DFT results

rSCAN predicts that hexagonal Ba<sub>2</sub>Cu<sub>2</sub>PAs (#187) has a density of states within about 0.2 eV of the Fermi level of 0.106 states/eV per atom.